crystal	system	functional	remark	result
H diffusion along the Σ3 (111)[1-10] symmetric tilt grain boundary in bcc W	-	r2SCAN meta-GGA	this method missed its lab check	migration barrier of the interstitial H (along [1-10]) 0.68 eV; migration barrier of the interstitial H (along [11-2]) 0.68 eV
H diffusion along the Σ5 (001) twist grain boundary in bcc Mo	-	RPBE	the same calculation in r2SCAN missed its lab check	migration barrier of the interstitial H (along [310]) 0.35 eV; migration barrier of the interstitial H (along [-130]) 0.35 eV
H diffusion along the coincidence interface of Ru(0001) with O-terminated α-quartz SiO2(0001)	lattices matched 13:4 by surface cells, in-plane rotation 13.9°, SiO<sub>2</sub> lattice strained to fit by -0.9% and -0.9%	DFT (PBEsol)	the same calculation in r2SCAN missed its lab check; an idealized interface; metastable, as the host can rebuild around the defect; some host atoms leave their sites in the lowest form	migration barrier of the interstitial H (along [2-1-10]) 1.47 eV; migration barrier of the interstitial H (along [01-10]) 1.47 eV
interfacial diffusion of H at the Ru(0001)/TiN(111) coincidence interface with N-terminated TiN	lattices matched 16:13 by surface cells, in-plane rotation 13.9°, TiN lattice strained to fit by 0.3% and 0.3%	r2SCAN meta-GGA	this method missed its lab check; an idealized interface	migration barrier of the interstitial H (along [2-1-10]) 0.67 eV; migration barrier of the interstitial H (along [01-10]) 0.67 eV